[optB86b-vdW on r2SCAN geometries] tetragonal Ru2Al3 (space group I4/mmm, no. 139), Y diffusion by exchange with a vacancy, replacing aluminum, with an aluminum-site vacancy as its partner (remark: not checked against measurements; an upper bound; activation energies built on it missed their lab check): migration barrier within the (001) plane = 1.58 eV, upper bound on the migration barrier for three-dimensional diffusion = 3.67 eV, energy of the highest solute–vacancy exchange transition state above the lowest-energy solute–vacancy pair = 0.32 eV
[DFT (r2SCAN)] Ni2Al3 (space group P-3m1), Ta migration by the vacancy mechanism, on Al's site, paired with a vacancy of Al (remark: not checked against measurements; activation energies built on it missed their lab check): migration barrier within the (001) plane = 0.96 eV, upper bound on the migration barrier for three-dimensional diffusion = 1.16 eV, energy of the highest solute–vacancy exchange transition state above the lowest-energy solute–vacancy pair = 0.96 eV
[PBEsol on r2SCAN geometries] cubic RuSi (ruthenium monosilicide) (space group Pm-3m, no. 221), Fe diffusion by exchange with a vacancy, replacing silicon, with a silicon-site vacancy as its partner (remark: not checked against measurements; activation energies built on it missed their lab check): migration barrier in all three dimensions = 3.11 eV, energy of the highest solute–vacancy exchange transition state above the lowest-energy solute–vacancy pair = 3.11 eV
[PBEsol on r2SCAN geometries] hexagonal HfB2 (hafnium diboride) (space group P6/mmm, no. 191), Ni diffusion by exchange with a vacancy, replacing hafnium, with a hafnium-site vacancy as its partner (remark: not checked against measurements; a lower path may be missing; activation energies built on it missed their lab check): migration barrier within the (001) plane = 4.44 eV, energy of the highest solute–vacancy exchange transition state above the lowest-energy solute–vacancy pair = 4.44 eV
[PBEsol on r2SCAN geometries] hexagonal TaSi2 (tantalum disilicide) (space group P6_222, no. 180), diffusion of interstitial Cr (remark: not checked against measurements; a lower path may be missing): migration energy along [001] = 1.85 eV, migration barrier in all three dimensions = 2.18 eV, transition-state solution energy of Cr, highest saddle, vs. elemental bulk Cr = 4.83 eV
[DFT (r2SCAN)] diffusion of V_O along the (-101) twin interface in monoclinic-phase HfO2, charge 0 (remark: this method missed its lab check): migration energy along [-10-1] = 1.80 eV
[HSE06 on r2SCAN geometries] hexagonal MoC (molybdenum monocarbide) (space group P-6m2, no. 187), diffusion of interstitial Ag (remark: not checked against measurements; a hybrid on so coarse a k-mesh is unreliable in a metal): migration barrier within the (001) plane = 2.04 eV
[DFT (r2SCAN)] IrAl (space group Pm-3m), Nb migration by the vacancy mechanism, on Al's site, paired with a vacancy of Al (remark: not checked against measurements; the ideal crystal is unstable in this method; activation energies built on it missed their lab check): migration barrier in all three dimensions = 3.64 eV, energy of the highest solute–vacancy exchange transition state above the lowest-energy solute–vacancy pair = 3.64 eV
[PBEsol on r2SCAN geometries] orthorhombic TiSi2 (titanium disilicide) (space group Cmcm, no. 63), Al diffusion by exchange with a vacancy, on the Si site, paired with a V_Si, axes a < c < b (remark: not checked against measurements; activation energies built on it missed their lab check): migration energy along [100] = 0.61 eV, upper bound on the migration barrier within the (010) plane = 0.63 eV, upper bound on the migration barrier for three-dimensional diffusion = 1.92 eV, energy of the highest solute–vacancy exchange transition state above the lowest-energy solute–vacancy pair = 0.36 eV
[optB86b-vdW on r2SCAN geometries] orthorhombic MoN (molybdenum mononitride) (space group Pnma, no. 62), Na diffusion by exchange with a vacancy, on the Mo site, paired with a V_Mo, axes b < c < a (remark: not checked against measurements; the perfect host can distort, which makes this less sure; a structure wasn't relaxed in its final electronic state; activation energies built on it missed their lab check): migration energy along [010] = 2.83 eV, upper bound on the migration barrier within the (100) plane = 3.09 eV, upper bound on the migration barrier for three-dimensional diffusion = 3.48 eV, energy of the highest solute–vacancy exchange transition state above the lowest-energy solute–vacancy pair = 1.29 eV
[DFT (r2SCAN)] hexagonal Al3Ir (space group P6_3/mmc, no. 194), Va_Ir (remark: this method missed its lab check on diffusion in compounds; its lowest form is Al vacancy plus Al on Ir's site; a lower path may exist; may depend on the cell's size; may not be converged with the cell's size; uses lower magnetic states in which it wasn't relaxed; the crystal distorts easily, so it may depend on the cell): in-plane migration energy Em (⊥ c) = 3.27 eV, Esp − E_unrec (⊥ c), saddle point minus unreconstructed defect = 3.22 eV, migration energy Em (∥ c) = 3.41 eV, migration barrier along the c axis relative to the lowest metastable state on the path = 3.29 eV, saddle-point energy relative to the unreconstructed defect, along c = 3.36 eV
[optB86b-vdW on r2SCAN geometries] TiTaN2 (space group I41/amd), Rh migration by the interstitial mechanism, an ordered alloy (remark: not checked against measurements): migration energy along [100] = 0.82 eV, migration barrier in all three dimensions = 0.94 eV, transition-state solution energy of Rh, highest saddle, vs. elemental bulk Rh = 8.68 eV
[RPBE on r2SCAN geometries] hexagonal TaN (tantalum mononitride) (space group P-6m2, no. 187), diffusion of interstitial Na (remark: not checked against measurements): migration energy along [001] = 2.72 eV, migration barrier in all three dimensions = 2.72 eV, transition-state solution energy of Na, highest saddle, vs. elemental bulk Na = 13.79 eV
[RPBE] Mo surface vacancy of Si-terminated MoSi2(112) in the C11b structure, terminating atoms displaced, lowest energy found at the periodicity of the truncated bulk (remark: the same calculation in r2SCAN missed its lab check on pure metals' adatoms; its lowest form is Si vacancy plus Mo vacancy plus Si adatom; a lower path may exist; a lower form of the defect may exist; may depend on the cell's size; this form of the face wouldn't be stable in equilibrium): migration energy Em for motion across [11-1] = 3.91 eV, transition-state energy relative to the unreconstructed defect for migration perpendicular to [11-1] = 3.48 eV
[optB86b-vdW on r2SCAN geometries] hexagonal NbB2 (niobium diboride) (space group P6/mmm, no. 191), diffusion of interstitial Ag (remark: not checked against measurements): migration barrier within the (001) plane = 3.80 eV, upper bound on the migration barrier for three-dimensional diffusion = 3.85 eV, transition-state solution energy of Ag, highest saddle, vs. elemental bulk Ag = 13.04 eV, true interstitial energy above the ground-state configuration on a host lattice site = 3.70 eV, Em for the direct interstitial mechanism, solute never residing on a host site = 0.10 eV
[DFT (r2SCAN)] diffusion of the interstitial B along the Σ3 (112)[1-10] symmetric tilt grain boundary in L12 Al3Sc (remark: not checked against measurements): migration energy along [1-10] = 1.40 eV
[optB86b-vdW on r2SCAN geometries] cubic RuTi (space group Pm-3m, no. 221), Pd diffusion by exchange with a vacancy, replacing titanium, with a titanium-site vacancy as its partner (remark: not checked against measurements; an upper bound; activation energies built on it missed their lab check): migration barrier in all three dimensions = 2.55 eV, energy of the highest solute–vacancy exchange transition state above the lowest-energy solute–vacancy pair = 2.55 eV
[DFT (r2SCAN)] W2C (space group P-31m), Rh migration by the vacancy mechanism, on W's site, paired with a vacancy of W (remark: not checked against measurements; activation energies built on it missed their lab check): migration energy along [001] = 3.06 eV, upper bound on the migration barrier for three-dimensional diffusion = 3.32 eV, energy of the highest solute–vacancy exchange transition state above the lowest-energy solute–vacancy pair = 1.89 eV
[DFT (r2SCAN)] diffusion of the Ti vacancy along the Σ11 (113)[1-10] symmetric tilt grain boundary in rock-salt TiN (remark: not checked against measurements; not relaxed in its magnetic state): migration energy along [1-10] = 1.29 eV, excess migration barrier over bulk for the easiest direction = -2.58 eV, migration barrier in the easiest direction minus the bulk's, plus the segregation energy = -2.98 eV
[optB86b-vdW on r2SCAN geometries] orthorhombic TiSi (titanium monosilicide) (space group Pnma, no. 62), Ca diffusion by exchange with a vacancy, on the Si site, paired with a V_Si, axes b < c < a (remark: not checked against measurements; activation energies built on it missed their lab check): migration energy along [010] = 2.88 eV, upper bound on the migration barrier within the (100) plane = 3.70 eV, upper bound on the migration barrier for three-dimensional diffusion = 4.47 eV, energy of the highest solute–vacancy exchange transition state above the lowest-energy solute–vacancy pair = 2.88 eV
[RPBE+D4] diffusion of the interstitial N along the coincidence interface of Al-terminated θ-CuAl2(001) with two sheets of graphene, matched at 3:20 surface cells, rotated by 15°, graphene strained by 3.5% and -0.4% (remark: the same calculation in r2SCAN missed its lab check; an idealized interface; its electronic state is unsure; its dispersion energy is unsure): migration energy along [010] = 1.28 eV, migration energy along [-100] = 1.28 eV, excess migration barrier over bulk for the easiest direction = -0.32 eV, migration barrier in the easiest direction minus the bulk's, plus the segregation energy = -0.27 eV
[RPBE] diffusion of the interstitial F along the (114)[1-10] symmetric tilt grain boundary in C11b WSi2 (remark: not checked against measurements; some host atoms leave their sites in the lowest form): migration energy along [1-10] = 1.55 eV, migration energy along [22-1] = 1.55 eV, excess migration barrier over bulk for the easiest direction = 1.28 eV, migration barrier in the easiest direction minus the bulk's, plus the segregation energy = -2.01 eV
[DFT-PBEsol] zircon-type hafnium orthosilicate, diffusion of interstitial Ru, path: the lowest for long-range travel along one line, charge +1 (remark: a change of spin could lower the barrier; not checked against measurements): migration energy barrier = 1.31 eV, pressure derivative of the migration barrier, dE_m/dP = 1.1 Å3
[DFT (r2SCAN)] Ti3SiC2 (space group P63/mmc), Li migration by the vacancy mechanism, on Si's site, paired with a vacancy of Si (remark: not checked against measurements; activation energies built on it missed their lab check): migration barrier within the (001) plane = 0.92 eV, energy of the highest solute–vacancy exchange transition state above the lowest-energy solute–vacancy pair = 0.92 eV